First-principles data

An O atom (bonded to 2 In and 2 Zn; 3.00 Å from the defect) at an O vacancy holding one H (charge -1; as H on metal; the missing O was bonded to 1 In, 1 Ga and 1 Zn; nearest metals In at 1.5 Å, Ga at 1.7 Å, Zn at 1.9 Å, Zn at 3.4 Å and Zn at 3.4 Å) in InGaZnO₄ in a low-density amorphous state at 5.24 g/cm³ was studied in DFT-r2SCAN (remark: not checked against measurements; a learned potential made the glass; metals trap two of the electrons, and in HSE06 such forms are almost never as stable as charge +1; without the cell's charged background, about 0.2 eV higher per unit of positive charge; with the core hole its sign may differ), where its O 1s XPS binding energy shift (initial-state approximation) referenced to the mean of all O sites in the defect-free film equals 0.18 eV and its O 1s binding energy shift without final-state effects, relative to the same atom in the absence of the defect equals -0.16 eV.